CsH2I (Pmmn)
functional: optB88-vdW
E_form: -0.9 eV per atom

tetragonal V3NbN4 (I4/mmm, #139)
functional: PET-OMAD-S (machine-learned potential)
E_form: -1.2 eV per atom

tetragonal Co3CuAl2 (P4mm, #99), (001) plane strained biaxially by +1.5%
functional: OFR2
net spin moment: 0.4 μB per atom

orthorhombic ordered V3Mo0.5W1.5 (Amm2, #38), at the lattice parameters of Nb6MoW3
functional: PET-MAD-S 1.6 (machine-learned potential)
wavenumber of the lowest-lying optical phonon at the Brillouin zone centre (negative if imaginary): 75.49 cm^-1

tetragonal InAuCu2Sn8 (I4/mmm, #139)
functional: HSE06
computed energy gap: 0.0 eV

hexagonal Zr4AlAsN2 (P-6m2, #187)
functional: MS-B86bl
mean density of states in a window of roughly ±0.2 eV centred on E_F: 0.329 states/eV per atom

triclinic RbCdYBr5Cl (P1, #1), uniaxial strain ε = +1% along [001]
functional: HSE06+BSE
ground-state direct-exciton binding energy: 0.987 eV
lowest optically allowed excitonic transition energy: 3.683 eV
n_BSE(589 nm): 1.943

monoclinic K2ScSbTe3S (Pm, #6), +2.4% [001] uniaxial strain, lateral dimensions fixed
functional: PBEsol
wavenumber of the lowest-lying optical phonon at the Brillouin zone centre (negative if imaginary): 45.98 cm^-1
mean electronic dielectric constant ε_∞: 9.559
long-wavelength refractive index n_∞ averaged over polarisation directions: 3.092